Task: estimate the DFT-PBEsol result for B randomly substituted for Si in CoSi [#198] (defect concentration 6% on the Si sublattice, 3.1 per 100 sites overall, FM starting configuration).
Answer: typical B–B NN distance 3.59 Å, typical shortest B–Si distance for each B atom 2.62 Å, typical shortest B–Co distance for each B atom 2.16 Å, typical Si–Si NN distance 2.69 Å, typical shortest Si–Co distance for each Si atom 2.28 Å and typical Co–Co NN distance 2.67 Å